NiRu2Ti (space group No. 123) by BEEF-vdW → bulk modulus 221 GPa
Ir9CrV2 (space group No. 123) by DFT (PBEsol) → bulk modulus 351 GPa
Cu7Nb6 (space group No. 166) by PET-OMat-S (machine-learned potential) → bulk modulus 158 GPa
Zn2AgHf (space group No. 225) by HSE12 → bulk modulus 108 GPa
CdLi2SiSe4 (space group No. 31) by MACE-MPA-0+D3(BJ) (machine-learned potential) → bulk modulus 39 GPa
CuPd2Hf (space group No. 123) by PET-MAD-S 1.6 (machine-learned potential) → bulk modulus 158 GPa
W2ZnLa2Ba2O12 (space group No. 148) by CHGNet 0.3.0 (machine-learned potential) → bulk modulus 86 GPa
AlGaB2As4 (space group No. 46) by PET-OMat-S (machine-learned potential) → bulk modulus 86 GPa
Cu4La2P3 (space group No. 119) by DFT (PBEsol) → bulk modulus 106 GPa
Ni7Pt3 (space group No. 38) by PET-OMat-S (machine-learned potential) → bulk modulus 208 GPa
PbSrGe2O6 (space group No. 225) by DFT (r2SCAN) → bulk modulus 193 GPa
ZnHgSSe (space group No. 186) by DFT (PBEsol) → bulk modulus 62 GPa
In2Sr3O5Te (space group No. 123) by DFT (r2SCAN) → bulk modulus 86 GPa
Ca3SO6 (space group No. 148) by MACE-MPA-0 (machine-learned potential) → bulk modulus 128 GPa
AlCuNiRh (space group No. 47) by PET-OMat-S (machine-learned potential) → bulk modulus 177 GPa
RuCr3Mo2Mn2 (space group No. 47) by DFT (PBEsol) (remark: doubtful) → bulk modulus 201 GPa
PtIrGdCa (space group No. 38) by MACE-MPA-0 (machine-learned potential) → bulk modulus 81 GPa
Hg2Zn5Se7 (space group I-4m2) by Stillinger-Weber (force field) → bulk modulus 60 GPa
GaMo3C2 (space group No. 194), fixed Cr3GaC2 cell by PET-OMat-S (machine-learned potential) → bulk modulus 523 GPa
GaAu4Eu2Ge3 (space group No. 115) by MACE-MPA-0 (machine-learned potential) → bulk modulus 77 GPa
PtRbCsH4 (space group No. 119) by PET-OMat-S (machine-learned potential) → bulk modulus 12 GPa
Ba3Te2O9 (space group No. 166) by DFT (PBEsol) → bulk modulus 100 GPa
Mn2Fe3AlS8 (space group R-3m) by PET-OMat-S (machine-learned potential) → bulk modulus 78 GPa
SrMoO4 (space group I41/amd) by hybrid DFT (HSE06) → bulk modulus 63 GPa; vs lab value: SrMoO4 (I41/a): bulk modulus = 72.6 GPa (adiabatic, Hill average from single-crystal elastic constants, ultrasonic pulse)
Sn3In2Ni3 (space group No. 166) by MACE-MPA-0 (machine-learned potential) → bulk modulus 71 GPa
K2Li4Ac2BiSb3 (space group Cm) by PET-MAD-S 1.6 (machine-learned potential) → bulk modulus 22 GPa
Sn2Ba7Li2P12O40 (space group No. 2) by MACE-MPA-0 (machine-learned potential) → bulk modulus 36 GPa
Bi2NiRuZr2 (space group No. 122) by DFT (PBEsol) → bulk modulus 130 GPa
CsAgO2 (space group Pmmm) by MACE-MPA-0 (machine-learned potential) → bulk modulus 37 GPa
V2MgB6 (space group No. 191) by DFT (PBEsol) → bulk modulus 245 GPa
VLuN2 (space group No. 194) by PET-OMAD-S (machine-learned potential) → bulk modulus 245 GPa
AuCuFe2O4 (space group P-6m2) by SevenNet-l3i5 (machine-learned potential) → bulk modulus 138 GPa